{"compound": "In–As bond cleavage in In(OH)2(H2O)-AsH2 (a cluster model of InAs) by H2SO4 in aqueous solution", "system": "1 M pre-complexed etchant, +3 explicit H2O, new metal-ligand bond forms first", "method": "ωB97M-V/SMD//B3LYP-D4", "remark": "this method missed its lab check; includes the metal's uptake of water; the metal may hold too few waters", "relative electronic energy of TS3 (In-As scission, separated reactants set to zero) [kJ mol⁻¹]": -97.8, "ΔEel(separated reactants → product complex) [kJ mol⁻¹]": -123.3}